First-principles data

Within HSE06 hybrid DFT, N on O's site in bixbyite In2O3 (Ia-3) (charge +2, spin 1/2, about C1 symmetry, nucleus: In with 5 O at 2.09 to 2.19 Å, 3.45 Å from the atom with the most spin) is found to have a ¹¹⁵In nuclear quadrupole coupling constant of 291 MHz, an asymmetry parameter η of 0.23, a site spin magnetisation (Voronoi-cell integration) of 0.000 electrons, a s-orbital spin population in the atom's PAW sphere of -0.001 electrons and a Nd↑ − Nd↓ in the atom's PAW sphere of 0.001 electrons.
Within PBEsol on rescaled r2SCAN geometries (VASP), Sc_B at the (111) CTB in BAs (F-43m) (a rotation twin, charge 0, relative to its site in the bulk) (remark: not checked against measurements; a lower structure may be missing) is found to have a site energy E_site in hexagonal (ABA) stacking at a distance of 1.1 Å from the central plane of the fault in the anion-face direction of 0.095 eV and a relative energy of the site with local cubic stacking 1.7 Å from the fault midplane on the cation-face side of -0.075 eV.
Within DFT (PBEsol), diffusion of the O self-interstitial along the (110) twin boundary in monoclinic HfO2 (charge -2) (remark: the same calculation in r2SCAN missed its lab check; no finite-size charge correction) is found to have a migration activation energy Ea,m parallel to [001] of 0.43 eV, an in-plane diffusion barrier ⊥ [001] of 0.90 eV and a lowest activation energy for migration along the boundary minus that in the bulk of 0.21 eV.
Within r2SCAN ΔSCF on r2SCAN+rVV10 geometries, a surface Ti atom (bonded to 5 O, and to F of the adsorbate; 0.6 Å below the adsorbate-free surface's top heavy atom) beside reacted ClF3 (split into ClF2 (on O) and F (on Ti)) on bare, unpassivated (101) surface of the anatase polymorph of TiO2 (coverage 0.86 per nm²) (remark: its lab check passed, but had no case like this; its calibration, in a metal, may not carry over; other products may be lower; less sure, as electrons probably drifted into a level that the hole pulls down; less sure for a transition metal in a compound) is found to have a binding energy Eb of the titanium 2p3/2 level with respect to the vacuum level of the surface without adsorbates (calibrated to one measured line) of 463.73 eV.
a single Zn adatom on α-quartz SiO2(0001) with 9.7 geminal silanols per nm² was studied in DFT (PBEsol) (remark: the same calculation in r2SCAN+rVV10 missed its lab check on barriers; the adatom is only metastable, as it can react with the surface; the search for paths was incomplete; a saddle lies slightly off the traced path), where its minimum activation energy for surface diffusion by hopping equals 0.023 eV.
the aqueous cleavage of the Hf-O bond of HfF3-OHf(OH)3 (a cluster model of HfO2) by HF (3 further explicit waters, etchant at 1 mol/L, a path on which the metal first binds the new group) was studied in ωB97M-V/C-PCM//B3LYP-D4 (remark: this method missed its lab check; the metal has fewer neighbors than in many solids, so may react far more easily than its film; the metal may hold too few waters; ωB97M-V's barriers on metals are below measured ones; forms with a further bridge, which can be much lower, were left out), where its ΔG‡ at 25 °C (maximum rise in G from the reactants or any prior minimum) equals 73.0 kJ/mol and its common logarithm of the transition-state theory (TST) rate per bond per second in 1 molar etchant at 25 °C equals 0.0.
gaseous SnH3(SiH3) (name: trihydrido(silyl)tin) was studied in G0W0@ωB97X-D3(BJ)//ωB97X-D3(BJ) (remark: not checked against measurements), where its vertical ionization energy from occupied level 2 (counted from the HOMO, degenerate levels as one) equals 11.7 eV, its vertical ionization energy from occupied level 3 (counted from the HOMO, degenerate levels as one) equals 12.9 eV, its vertical ionization energy from occupied level 4 (counted from the HOMO, degenerate levels as one) equals 16.6 eV and its vertical ionization energy from occupied level 5 (counted from the HOMO, degenerate levels as one) equals 18.4 eV.
Within ωB97M-V/C-PCM//B3LYP-D4, Si-Si bond breaking in Si(OH)2-Si by F⁻/NH4⁺ in water, edge site, ten-atom Si cage with H termination, (100)-face cluster model (3 further explicit waters, etchant at 1 mol/L, its parts already together, associative path) (remark: this method missed its lab check) is found to have a ΔG‡ at 25 °C (maximum rise in G from the reactants or any prior minimum) of 42.1 kJ/mol and a log10 k (Eyring, per bond, k in s⁻¹, 25 °C, 1 M preassociated etchant) of 5.4.
Within r2SCAN on HSE06 geometries, the Cr_{i}–Ga_{Si} center in diamond cubic Si (charge +1, spin 2, about Cs symmetry, nucleus: Si with 4 Si at 2.33 to 2.36 Å, 4.88 Å from the atom with the most spin) (remark: the isotropic part lacks core polarization) is found to have a ²⁹Si Fermi contact term of -7.59 MHz and an axial component b of the ²⁹Si hyperfine tensor (A∥ = a + 2b) of -0.76 MHz.
Within DFT (PBEsol), a foreign Ga atom on the (111) crystal face of Cu (Fm-3m) (unreconstructed, with the A step (close-packed, with a square microfacet), on the vicinal (557) surface with terraces 12.4 Å wide, one Ga per 7.6 Å of step, with Ga in place of a step-edge Cu atom) is found to have a height h above the ideal (unrelaxed) step edge of -0.02 Å, a lateral distance from the unrelaxed step edge (positive towards the lower terrace) of -0.08 Å and a minimum Ga-Cu distance of 2.51 Å.
aqueous [Ag(CH2N5)(OH)]⁻ (linear, singlet, ligand bound by 1 ring N; ligand, in any protonation state: 5-aminotetrazolate) was studied in ωB97M-V/SMD//B3LYP-D4 with no outer waters, where its WBI between Ag and the donor N atom in the ligand ring equals 0.30 and its WBI of the Ag–O(hydroxide) bond equals 0.31.
Within DFT (PBEsol), Ag substituting for Al at the Σ5 (310)[001] symmetric tilt grain boundary in θ-CuAl2 (one solute atom per 0.91 nm²) (remark: not checked against measurements) is found to have a ΔE_seg for the lowest-energy segregation site, bulk CuAl2 substitutional reference (negative = attractive) of -0.43 eV.
An added F atom (bonded to 1 Zn at 2.16 Å and 2 Hf at 2.25 to 2.50 Å; at the interface) at an O vacancy with added 2 F (charge 0; 0.2 Å into the amorphous HfO2 from the interface) in a stack of a-HfO2 on a-InGa3Zn2O8 was studied in PBEsol ΔSCF on HSE06 geometries (remark: atoms' shifts narrowly missed their lab check; one small model of the interface; includes a wider rearrangement of the stack; a lower structure may be missing), where its core-level F 1s binding energy (on a scale that puts the mean O 1s line of the amorphous HfO2 at 531 eV, calibrated to one measured line of each element) equals 685.08 eV.
An O atom (bonded to 4 Ga; 2.77 Å from the defect) at interstitial H (charge -1; as H on metal; nearest metals Ga at 1.6 Å, Ga at 2.8 Å, Ga at 2.9 Å, Ga at 3.0 Å and Ga at 3.2 Å) in amorphous Ga2O3 was studied in r2SCAN meta-GGA (remark: not checked against measurements; a learned potential made the glass; usually not the lowest form at this charge; without the cell's charged background, about 0.2 eV higher per unit of positive charge; with the core hole its sign may differ), where its initial-state ΔBE(O 1s) vs. the O mean in the defect-free film equals -0.17 eV and its initial-state oxygen 1s core-electron binding energy minus that of the same atom without the defect equals -0.48 eV.
the conversion of [WO(OH)3(H2O)2] to [WO(H3SiO4)(OH)2(H2O)2] in water with uptake of H4SiO4 and release of H2O (ligand, in any protonation state: silicate) was studied in PBE0-D3(BJ)/SMD//B3LYP-D4 with no outer waters (remark: not checked against measurements, and ωB97M-V/SMD's mean absolute error on binding constants is 9.3 log units), where its log K at 25 °C equals 2.1.
Within r2SCAN+rVV10, the etch reaction LaCl3(s) + Hacnac(g) → LaCl2(acnac)(g) + HCl(g) (acnac = 4-iminopent-2-en-2-olate) of bulk LaCl3 (P63/m) is found to have an overall reaction energy per atom removed of 3.25 eV.